Computed values

PBEsol run on In2Ga3Al3As8 (indium gallium aluminum arsenide) in P3m1, no. 156, P3m1 order with 40% unlike pairs finished: E_f = -0.30 eV per atom
r2SCAN run on La6GeTe3S2 in C2/m, +2.4% uniaxial strain along [010], other dimensions held finished: computed bandgap = 0.00 eV
r2SCAN run on GeCu3O4 in Pc, no. 7 (remark: doubtful: it includes the strain energy of another functional's geometry) finished: E_f = -0.92 eV per atom
PBEsol run on RbBiS2 (rubidium bismuth sulfide) in R3m, no. 160 finished: C33 = 74.04 GPa, C44 = 21.32 GPa, Poisson's ratio from the Hill-averaged bulk and shear moduli = 0.274, polycrystalline longitudinal elastic wave velocity v_l = 3.625 km s⁻¹, aggregate shear-wave velocity V_S = 2.023 km s⁻¹, Debye temperature from elastic constants = 220.5 K